At the HSE06 level, the N<sub>B</sub>–O<sub>N</sub> center in h-BN (at the measured lattice, charge 0, spin 1/2, about Cs symmetry, nucleus: B with 3 N at 1.43 to 1.44 Å, 2.43 Å from the atom with the most spin, mean of 2 alike) shows a C<sub>Q</sub>(¹¹B) of 3.63 MHz, an asymmetry parameter η of 0.09, a site spin magnetisation (Voronoi-cell integration) of 0.020 electrons, a l = 0 projected spin population in the atom's PAW sphere of 0.003 electrons and a p contribution to the site's PAW-sphere spin magnetisation of 0.011 electrons.